Computed values

We ran r2SCAN with spin–orbit coupling on Sr₂AgCuSe₂F₂ (P4̄m2, tetragonal) and found that its intrinsic electrical conductivity divided by the relaxation time at 900 K is 0.00077 ×10¹⁸ per Ω m s.